Randomly placed interstitial N atoms in Co (P63/mmc) (12.0 per 100 lattice sites, begun with parallel moments) was studied in PBEsol, where its closest N···N contact equals 2.53 angstrom, its shortest N–Co distance equals 1.77 angstrom and its closest Co···Co contact equals 2.32 angstrom.